ZrSe2S (P21/m) by r²SCAN+rVV10 → bulk modulus 40 GPa